Calculated properties

Ga2O3 (space group C2/m), β-gallia-type structure, axes b < c < a, β = 104°, in tension along [010], other stresses relaxed / r2SCAN (remark: past the first instability in r2SCAN) / shortest Ga–O bond length at peak stress among bonds present in the unstrained crystal: 1.84 angstrom / length of the longest original Ga–O bond at the stress maximum: 2.42 angstrom
tantalum atom replacing tungsten in a free-standing 2H-WS$_{2}$ monolayer / dielectric-dependent range-separated hybrid r²SCAN (remark: depends on the cell's size; a charge is only barely stable; such values missed their lab check) / (0/+) charge transition level above the VBM: 0.07 eV / (0/+) charge transition level below the CBM: 2.86 eV / vacuum-aligned ε(+1/0): -6.36 eV